Simulation summary

antiperovskite InSc3N (Pm-3m) was studied in RPA on RPBE's orbitals, for r2SCAN's lowest face, where its surface energy γ (RPA) equals 1.56 J m⁻².

Within RPA on RPBE's orbitals, for r2SCAN's lowest face, TiGeO4 (Cmmm) is found to have a surface energy γ (RPA) of 0.86 J m⁻².

Within RPA on RPBE's orbitals, for r2SCAN+rVV10's lowest face, B2 GaRu is found to have a surface energy γ (RPA) of 2.15 J m⁻².

MgZr3N4 (I4/mmm) was studied in RPA on RPBE's orbitals, for r2SCAN's lowest face, where its surface energy γ (RPA) equals 1.68 J m⁻².

niobium monoxide (Pm-3m) was studied in RPA on RPBE's orbitals, for r2SCAN's lowest face, where its surface energy γ (RPA) equals 1.80 J m⁻².

Within RPA on RPBE's orbitals, for r2SCAN's lowest face, Pb2LaNa (P4/mmm) is found to have a surface energy γ (RPA) of 0.70 J m⁻².

Within RPA on RPBE's orbitals, for r2SCAN's lowest face, BeZnSi2N4 (I-4) is found to have a surface energy γ (RPA) of 2.52 J m⁻².

CsCl-type CdHo was studied in RPA on RPBE's orbitals, for r2SCAN's lowest face, where its surface energy γ (RPA) equals 1.22 J m⁻².

Ta2ZrC (Cmmm) was studied in RPA on RPBE's orbitals, for r2SCAN+rVV10's lowest face, where its surface energy γ (RPA) equals 2.55 J m⁻².

Within RPA on RPBE's orbitals, for r2SCAN's lowest face, beta1-trinickel silicide is found to have a surface energy γ (RPA) of 2.34 J m⁻².

Within RPA on RPBE's orbitals, for r2SCAN's lowest face, VBe4 (I4/mmm) is found to have a surface energy γ (RPA) of 1.86 J m⁻².

Within RPA on RPBE's orbitals, for r2SCAN's lowest face, Ti3HfCN3 (Pm-3m) is found to have a surface energy γ (RPA) of 1.77 J m⁻².

ditungsten nitride (P63/mmc) was studied in RPA on RPBE's orbitals, for r2SCAN+rVV10's lowest face, where its surface energy γ (RPA) equals 2.81 J m⁻².

Al2ZnZr (P4/mmm) was studied in RPA on RPBE's orbitals, for r2SCAN's lowest face, where its surface energy γ (RPA) equals 1.79 J m⁻².

Within RPA on RPBE's orbitals, for r2SCAN+rVV10's lowest face, Zr2ScSb (Cmcm) is found to have a surface energy γ (RPA) of 1.03 J m⁻².

Within RPA on RPBE's orbitals, for r2SCAN+rVV10's lowest face, MoTa (Cmmm) is found to have a surface energy γ (RPA) of 3.01 J m⁻².